Task: estimate the PBEsol result for V randomly substituted for Al in RuAl (Pm-3m, #221) (2.8 defects per 100 lattice sites, i.e. 6% of the Al sublattice).
Answer: rms displacement u_rms of atoms from their lattice sites 0.01 Å and largest principal lattice strain in any cell vs. the perfect crystal at the same volume (±2 points) 0.2 %